Computed values

SnS2/GeS van der Waals heterostructure
functional: r²SCAN+rVV10
areal binding energy: 15.4 meV/Å^2
separation between the two sheets: 3.29 angstrom
interfacial dipole: 0.0714 eV

Fe (110) coating on TiO2 (110) (brookite structure)
functional: r²SCAN+rVV10
remark: this method failed a lab check: a work of adhesion's change between two substrates
W_sep: 1.65 J m-2
work of adhesion (capped at twice the metal surface energy): 1.65 J m-2
contact angle: 115 degrees

NaBr (100)/SiB3 (010) heterojunction
functional: r²SCAN+rVV10 with HSE06 band edges
band offset VBM(film) − VBM(substrate): -1.82 eV
band offset CBM(film) − CBM(substrate): 1.33 eV

BaSnO3 (110) on a Cu3NbSe4 (110) substrate, lattice match 2
functional: r²SCAN+rVV10
W_sep: 1.06 J m-2
shortest film–substrate distance: 1.91 angstrom
interfacial dipole: -0.0205 eV

Li3TaO4 (001)/cubic CuI (100) heterojunction
functional: r²SCAN+rVV10 with HSE06 band edges
band offset VBM(film) − VBM(substrate): -2.91 eV
band offset CBM(film) − CBM(substrate): 0.690 eV

CeO2 (111) on a BaF2 (111) substrate
functional: r²SCAN+rVV10
W_sep: 0.461 J m-2
shortest film–substrate distance: 2.30 angstrom
interfacial dipole: 0.850 eV

Pm-3m TmMg(111) on Fm-3m CdF2(111), fit 3
functional: r²SCAN+rVV10 with HSE06 band edges
remark: this method failed a lab check: a barrier's change between two metals on one substrate; 4f levels left out
n-type barrier height: -0.0194 eV
p-type barrier height: 5.24 eV

MgO (100)/LaOS (201) heterojunction
functional: r²SCAN+rVV10 with HSE06 band edges
band offset VBM(film) − VBM(substrate): -1.68 eV
band offset CBM(film) − CBM(substrate): 2.49 eV

trigonal Li-Hf-Re compound LiHf3Re2 [P-3m1, #164]
functional: r²SCAN, harmonic
r2SCAN frequency of the lowest optical mode at Γ (negative values denote imaginary frequencies): 106 1/cm
highest q = 0 phonon frequency from the analytic part of the r2SCAN dynamical matrix: 426 1/cm
softest cell-doubling zone-boundary phonon in r2SCAN (imaginary frequencies given as negative): 57 1/cm
most negative vibrational frequency with the r2SCAN meta-GGA (0 if all frequencies are real): 0 1/cm
maximum phonon frequency (r2SCAN): 428 1/cm
mean vibrational frequency from the r²SCAN functional: 170 1/cm

In2TeO6 [P321]
functional: hybrid DFT (HSE06)
computed smallest direct gap: 3.09 eV
computed band gap including spin-orbit coupling: 3.09 eV

SrHBr (001) on a ZnTe (110) substrate, lattice match 2
functional: r²SCAN+rVV10
W_sep: 0.237 J m-2
shortest film–substrate distance: 2.95 angstrom
interfacial dipole: 0.114 eV

Zr2Si (101)/ZnO (10-10) contact
functional: r²SCAN+rVV10 with HSE06 band edges
remark: this method failed a lab check: a barrier's change between two metals on one substrate
n-type barrier height: -0.134 eV
p-type barrier height: 2.66 eV

LiBr (100)/Cu3NbS4 (100) heterojunction
functional: r²SCAN+rVV10 with HSE06 band edges
band offset VBM(film) − VBM(substrate): -1.27 eV
band offset CBM(film) − CBM(substrate): 2.29 eV

cubic magnesium palladium phosphide MgPdP (210) surface [F-43m, #216]
functional: DFT (r2SCAN)
remark: perhaps lowered by a distortion
surface formation energy: 0.79 J m-2

Ti2AlC (0001) on an AlN (0001)B substrate, lattice match 2
functional: r²SCAN+rVV10
remark: this method failed a lab check: work of separation
W_sep: 5.09 J m-2

TeO2 on GaSe
functional: r²SCAN+rVV10 with HSE06 band edges
band offset CBM(top layer) − CBM(bottom layer): 0.388 eV

TiN (100) contact to 1L-WSi2N4
functional: r²SCAN+rVV10 with HSE06 band edges
remark: this method failed a lab check: a barrier's change between two contacts, against spectra
n-type barrier height: 0.0649 eV
p-type barrier height: 2.63 eV

LaSi2 on BeTe(110)
functional: r²SCAN with HSE06 band edges
remark: this method failed a lab check: a barrier's change between two contacts on one III–V crystal; this method failed a lab check: a barrier's change between two nitrides or other such compounds on Si or Ge
n-type barrier height: 1.59 eV
p-type barrier height: 0.819 eV

C2/c BiVO4(010) on Cmce Bi2TeO6(010)
functional: r²SCAN+rVV10
W_sep: 1.58 J m-2
shortest film–substrate distance: 2.31 angstrom
interfacial dipole: 0.101 eV

P-3m1 TiTe2(0001) on Fm-3m Li2S(110)
functional: r²SCAN+rVV10 with HSE06 band edges
remark: this method failed a lab check: a barrier's change between two metals on one substrate
n-type barrier height: 3.10 eV
p-type barrier height: 1.22 eV

MgF2 (110) on a ScPO4 (100) substrate
functional: r²SCAN+rVV10
W_sep: 0.496 J m-2
shortest film–substrate distance: 2.16 angstrom
interfacial dipole: 0.901 eV

Fm-3m LiI(100) on I4mm Pb2ZrTiO6(110) [perovskite (100)]
functional: r²SCAN+rVV10 with HSE06 band edges
band offset VBM(film) − VBM(substrate): 0.663 eV

InSe (0001) (P63/mmc)/hexagonal MoS2 (0001) heterojunction
functional: r²SCAN+rVV10 with HSE06 band edges
band offset VBM(film) − VBM(substrate): 0.0194 eV
band offset CBM(film) − CBM(substrate): -0.305 eV

In0.1875Ga0.8125As0.5625P0.4375/In0.125Al0.875As0.0625P0.9375 interface grown on GaAs(001)
functional: HSE06 with spin–orbit coupling
band offset CBM(second layer) − CBM(first layer): -0.249 eV
band offset VBM(first layer) − VBM(second layer): 0.674 eV
computed bandgap of the first layer: 1.52 eV
computed bandgap of the second layer: 1.95 eV

Au (100)/monoclinic ZrO2 (11-1) contact, lattice match 2
functional: r²SCAN+rVV10 with HSE06 band edges
remark: this method failed a lab check: a barrier's change between two metals on one substrate
n-type barrier height: 2.01 eV
p-type barrier height: 3.19 eV
experiment: Au on ZrO2: Schottky barrier for electrons = 3.5 eV (ALD film on (100) Si, internal photoemission)

GaAs0.25Sb0.75/AlAs interface grown on AlAs0.77Sb0.23(001)
functional: HSE06 with spin–orbit coupling
band offset CBM(second layer) − CBM(first layer): -0.174 eV
band offset VBM(first layer) − VBM(second layer): 1.29 eV
computed bandgap of the first layer: 0.697 eV
computed bandgap of the second layer: 1.81 eV

Fm-3m VH2(111) on P63/mmc K3Sb(0001)
functional: r²SCAN+rVV10 with HSE06 band edges
remark: this method failed a lab check: a barrier's change between two metals on one substrate
n-type barrier height: 0.646 eV
p-type barrier height: 0.223 eV

hexagonal hafnium nickel aluminum antimonide Hf6NiAlSb [P-6, #174]
functional: DFT (r2SCAN)
energy released on reaction with solid magnesium: 0.00 eV per Mg atom
first-step mass gain due to Mg uptake: 0.0 %

P63/mmc MoSe2(0001) on P63/mmc WSe2(0001)
functional: r²SCAN+rVV10
W_sep: 0.384 J m-2
shortest film–substrate distance: 3.70 angstrom
interfacial dipole: 0.0948 eV

ScNiSb (110)/YNiSb (110) heterojunction
functional: r²SCAN+rVV10 with HSE06 band edges
band offset VBM(film) − VBM(substrate): 0.148 eV
band offset CBM(film) − CBM(substrate): 0.108 eV

In0.8125Al0.1875As/In0.6875Al0.3125As0.75Sb0.25 on In0.875Al0.125As(001)
functional: HSE06 with spin–orbit coupling
band offset CBM(second layer) − CBM(first layer): 0.221 eV
band offset VBM(first layer) − VBM(second layer): -0.227 eV
computed bandgap of the first layer: 0.676 eV
computed bandgap of the second layer: 0.670 eV

perovskite CaSnO3 (001) on an YFeO3 (001) substrate
functional: r²SCAN+rVV10
W_sep: 3.12 J m-2
shortest film–substrate distance: 2.00 angstrom
interfacial dipole: -0.0339 eV